DFT results

optB86b-vdW gives BaTeO3 in R3m an E_f of -2.01 eV per atom.